First-principles data

Calculations on the (010) surface of YbF3 (space group Pnma) (10.1 Å film) with GGA-PBEsol (remark: 4f levels left out) yield a VBM depth below vacuum of 9.24 eV.

Calculations on a two-dimensional crystal of Br2FY (space group Immm) (1-layer slab) with HSE06+D3 yield a VBM depth below vacuum of 8.30 eV.

With HISS, we obtain for O2SrZn (100) (space group Pna2_1) (9.4 Å thick) a VBM depth below vacuum of 4.96 eV.

Calculations on a two-dimensional crystal of BrIn4S5 (near pair) with TM (remark: doubtful) yield a VBM depth below vacuum of 5.10 eV.

With HISS, we obtain for the (110) surface of BaSrCdPBi (space group Cmc21) (13.3 Å film) a VBM depth below vacuum of 3.03 eV.

With HISS, we obtain for AgGaSTe (010) (space group Cc) (12.7 Å thick) a VBM depth below vacuum of 6.25 eV.

With HISS+SOC, we obtain for BaF4Mg (010) (space group Cmcm) (21.6 Å thick) a VBM depth below vacuum of 10.60 eV.

Calculations on the (101) surface of MgZrN2 (space group I41/amd) (4.0 Å film) with r²SCAN yield a VBM depth below vacuum of 4.36 eV.

Calculations on a (010) slab of CaPb2Te3 (roughly 10 Å in thickness, outermost Ca sites occupied by Sr) with GGA-PBEsol yield a VBM depth below vacuum of 4.35 eV.

Calculations on Br3CsK2 (010) (space group Immm) (3.4 Å thick) with TASK yield a VBM depth below vacuum of 5.94 eV.

Calculations on LiO6Si2V (110) (space group C2/c) (12.5 Å thick) with r2SCAN+D3(BJ) yield a VBM depth below vacuum of 4.85 eV.

Calculations on AsHgP (11-20) (space group P3m1) (7.0 Å thick) with r²SCAN yield a VBM depth below vacuum of 4.80 eV.